{"formula": "D022-TiGa3", "xc": "PET-OMAD-S (machine-learned potential)", "C44 [GPa]": 66.95, "isotropic Poisson ratio (VRH)": 0.233, "polycrystalline longitudinal sound velocity [km s⁻¹]": 5.279, "S-wave velocity of the polycrystalline material [km s⁻¹]": 3.114, "Debye temperature ΘD from the average sound velocity [K]": 414.5}